Computed values

At the RPBE//r2SCAN+rVV10 level, the etch step (*Si)2(*SiH)Si(OH) + H2O(g) + H2O(g) → (*Si)(*SiH)Si(OH)2 + *SiH + H2O(g) (H2O breaking the Si-Si back bond, with a second H2O as the proton's relay) on Si(100)-(2×1) slab fully H-capped at the dimers, one H per dimer atom (simulation cell with a 1.18 nm² cross-section parallel to the surface) (remark: not checked against measurements) shows a co-adsorption energy of both molecules before reaction (negative if bound) of -0.15 eV, an energy of the separated products relative to the separated reactants of 0.20 eV, a reaction energy from the separated reactants to the separated products, at the best site found of 0.17 eV, a reaction energy to the adsorbed products, referenced to the separated reactants, excluding desorption of 0.26 eV and a desorption energy of the product molecule of -0.06 eV.

At the r2SCAN level, Fe dissolved in TiN (space group Fm-3m) (chemical potentials bounded by the elemental phases or spontaneous vacancy formation, competing compounds not considered) (remark: not checked against measurements) shows an activation energy for interstitial diffusion at equilibrium under Ti-rich conditions, referenced to the most stable site of 5.00 eV and an activation energy for interstitial diffusion at equilibrium under N-rich conditions, referenced to the most stable site of 7.22 eV.

At the ωB97M-V//ωB97X-D3(BJ) level, gaseous InH(NMe2)2 (name: bis(dimethylamido)hydridoindium) shows a positive-ion energy change on relaxing from the neutral's geometry of -0.45 eV.

At the transition-state theory on optB88-vdW//r2SCAN+rVV10 level, tricarbonyl(trimethylenemethane)ruthenium adsorbed on a full inhibitor layer of CF3COOH (bound by CF3COOH → C2O2F3* + ½ H2; 6.1 per nm²), less one molecule per cell, on clean (111) surface of copper (cell footprint 1.48 nm²) (remark: not checked against measurements; with estimated vibrations) shows an Arrhenius activation energy for molecular desorption (250 °C) of 0.74 eV, a common logarithm of k_des in s⁻¹ for the molecularly adsorbed species leaving intact at 150 °C of 8.7, a common logarithm of k_des in s⁻¹ for the molecularly adsorbed species leaving intact at 250 °C of 10.4 and a common logarithm of k_des in s⁻¹ for the molecularly adsorbed species leaving intact at 350 °C of 11.6.

At the transition-state theory on rev-vdW-DF2//r2SCAN+rVV10 level, the reaction [C5H9N2]* + RuO4 → [C5H9N2]O2RuO2* at a full inhibitor layer of 1,3-dimethylimidazol-2-ylidene (bound by IMe + H* → C5H9N2*; 0.7 per nm²) on methylated amorphous SiO2 as a model for SiOCH, with 2.8 Si–CH3 nm⁻² and 1.4 OH nm⁻² (surface cell area 1.45 nm², p = 10 Pa) (remark: not checked against measurements; an unconfirmed saddle; one patch of a glass that a learned potential made; the slab may have a lower form; with estimated vibrations) shows an Arrhenius parameter Ea for the rate constant from the adsorbed state at 250 °C of 0.61 eV, a log10 of the forward rate constant from the adsorbed state (s⁻¹) at 250 °C of 6.0 and a log10 of the forward rate per site in s⁻¹ at 250 °C, ignoring the reverse reaction of -2.9.

At the r2SCAN+rVV10 level, a free-standing (100) slab of polar orthorhombic (Pca21) HfO2 with 4 cation layers (polar axis ∥ c, adsorbate-free) (remark: not checked against measurements) shows an average bond distance in metal layer 1 counting inward from the surface (mean of top and bottom) of 2.039 angstrom and an average bond distance in metal layer 2 counting inward from the surface (mean of top and bottom) of 2.092 angstrom.

According to HSE06, amorphous indium gallium zinc oxide (In:Ga:Zn = 1:2:1 in atomic ratio) with interstitial chlorine (where at net charge -1 it sits as a chloride ion forming a 2.31 Å Cl–Zn bond plus 2.96 Å and 2.99 Å Cl–In bonds, electron chemical potential at the CBM, referred to (1/2)Cl2) (remark: a learned potential made the glass; not checked against measurements; one site in one model) has an E_form, charge state -1 of -1.66 eV.

At the rev-vdW-DF2//r2SCAN+rVV10 level, the reaction Ru(EtCp)* + H2 → RuH* + EtCpH on a-TiO2 (4.1 OH/nm²) after the reaction O-H* + Ru(EtCp)2 → O-Ru(EtCp)* + EtCpH (cell footprint 1.46 nm²) (remark: not checked against measurements; a lower path may exist; includes a rearrangement of the surface; one patch of a glass that a learned potential made; the adsorbed molecule has a nearly broken bond; the saddle may be that of another motion) shows an activation barrier relative to the adsorbed state of 3.87 eV.

According to PBE0-D3(BJ)//ωB97X-D3(BJ), the gas-phase dissociative electron attachment e⁻ + GeMe3(CF3) → GeMe2(CF3) + CH3⁻ (remark: not checked against measurements) has a thermochemical threshold at 0 K of 3.46 eV.

According to HSE06, Ag on Zn's site in wurtzite ZnO (space group P63mc) (charge 0, spin 1/2, about C3v symmetry) has a total silver spin population of 0.45 electrons, a total oxygen spin population of 0.54 electrons and a total zinc spin population of 0.01 electrons.

According to r2SCAN+rVV10, the reaction Si-C + HF → Si-F + H-C of one molecule with one Si-C bond in hydrogenated amorphous silicon carbonitride (a-SiCN:H, 39 at.% H, Si36N22C28H54 cell) (single 1.87 Å bond chosen for low ETS, 4 C around the attacked Si, 1 H and 3 Si around the leaving C, whose other bonds make 85°, 104° and 123° with this one) (remark: this method missed its lab check on reaction energies; the glass is a bond-switching model) has a reaction energy ΔE referenced to the isolated molecule and the bare glass, negative if favorable of -1.63 eV.

At the ωB97M-V//ωB97X-D3(BJ) level, the gas-phase dissociation SiH3OO⁻ (rearranged) → SiH3O⁻ + O (parent molecule: silylperoxyl radical) (remark: not checked against measurements) shows a 0 K dissociation energy of 2.12 eV.

According to scalar-relativistic ωB97M-V, a single gas-phase pair of neutral Sn and Lu atoms (lowest state found, referenced to the free atoms) (remark: not checked against measurements) has a pair interaction energy at an interatomic distance of 2.6 Å of -1.731 eV.

At the transition-state theory on optB88-vdW//r2SCAN+rVV10 level, the reaction N-H* + Hf(NMe2)4 → N-Hf(NMe2)3* + HNMe2 (Hf(NMe2)4 = tetrakis(dimethylamido)hafnium) on non-crystalline Si3N4 with 4.3 surface NH2 and 4.3 surface NH per square nanometer (surface cell area 1.16 nm², p = 10 Pa) (remark: r2SCAN+rVV10 missed its lab check on sticking probabilities; crowded by its periodic images; its edge-sharing tetrahedra may be unusually reactive; one patch of a glass that a learned potential made; the adsorbed molecule has a nearly broken bond; the slab has a lower form) shows an Arrhenius parameter Ea for the rate constant from the adsorbed state at 250 °C of 0.25 eV and a log10 of the forward rate constant from the adsorbed state (s⁻¹) at 250 °C of 10.6.

According to ωB97M-V//ωB97X-D3(BJ), the AlF3···CH3 pre-reaction complex for gas-phase abstraction leading to AlF2 + CH3F (in the doublet electronic state) (remark: not checked against measurements) has a relative enthalpy at 298 K (vs. separated reactants) of -43.9 kJ mol⁻¹.

According to ωB97M-V//ωB97X-D3(BJ), the gas-phase dissociation Zr(NMe2)2(OH)⁻ → Zr(NMe2)2 + OH⁻ (remark: not checked against measurements; a ground state's spin is unsure; spin-contaminated) has a 0 K dissociation energy of 4.03 eV.

At the PBE0-D3(BJ)//ωB97X-D3(BJ) level, the gas-phase dissociative electron attachment e⁻ + GaMe2(CH2tBu) → GaMe2⁻ + CH2tBu (remark: not checked against measurements) shows a thermochemical threshold at 0 K of 2.10 eV.

At the rev-vdW-DF2 level, subsurface C_i in WSi2(112) (tetragonal, Si termination) (C in its lowest-energy position at depths up to 2.15 Å, 1.2 atoms nm⁻²) shows a z(C) − z(top atoms of clean surface) of -1.08 angstrom, a minimum C–Si interatomic distance of 1.83 angstrom, a minimum C–W interatomic distance of 2.21 angstrom and a Bader effective charge of C of -2.02 e.

According to rev-vdW-DF2, a substitutional iodine impurity on a host site 2.2 Å below the stepped (211) face of iridium (remark: this method missed its lab check on pure metals; metastable, as a structure with a displaced host atom lies over 1 eV lower) has a substitution energy of I for Ir (I referenced to gas-phase HI minus ½ H2, Ir to solid Ir) of 3.83 eV and an energy of the impurity at this site relative to the same kind of site 4.6 Å deep (negative means more stable here) of -0.59 eV.

According to DLPNO-CCSD(T)/CBS//B3LYP-D4 plus ωB97M-V/SMD solvation with no outer waters, the aqueous ligand substitution [Bi(H2O)8]³⁺ + C2H8N2 → [Bi(C2H8N2)(H2O)5]³⁺ + 3 H2O (ligand, in any protonation state: ethylenediamine) (remark: the same calculation in ωB97M-V/SMD missed its lab check; the method's mean absolute error on like measurements is 9.5 log units) has a log10 K_assoc at T = 25 °C of 15.9.

At the HSE06 on r2SCAN geometries level, a Zn atom (bonded to 4 O; 2.36 Å from the defect) at interstitial H (charge +1; as a hydroxyl; nearest metals Zn at 2.4 Å, In at 2.6 Å, Ga at 2.6 Å, In at 2.8 Å and In at 2.9 Å) in amorphous phase of InGaZnO4 (270 K/ps quench) (remark: such values missed their lab check; a learned potential made the glass) shows a QCC C_Q for Zn-67 of -25.1 MHz.

According to B3LYP-D4/C-PCM, the first intermediate of Si-N bond cleavage by H2F3⁻ in the silicon nitride cluster model Si(NH2)3-N(SiH3)2 in aqueous solution (3 further explicit waters, etchant at 1 mol/L, associative path; at this point: adduct) has an interatomic distance r(Si-N) for the bond to the departing group of 1.772 angstrom, a d(Si–F) of the new bond of 1.750 angstrom and an angle between the newly formed bond and the leaving-group bond of 94 °.

According to ωB97M-V//ωB97X-D3(BJ), gaseous IrCl(CO)⁺ (cation of: carbonylchloroiridium) has a ground-state multiplicity of 2.

According to RPBE-D3//r2SCAN+rVV10, AlMe3 adsorbed on Si0.5Ge0.5(100)-(2×1), with one H on each dimer atom (coverage 0.82 per nm², reacted: split into AlC2H6 (on Ge) and CH3 (on Si), 1 Al-C bond opened) (remark: not checked against measurements; one random arrangement of the alloy; counts from the monomer, though the vapour can be largely dimers; other products may be lower) has an adsorption energy of the reacted state relative to the gas-phase molecule (negative if exothermic) of -0.86 eV.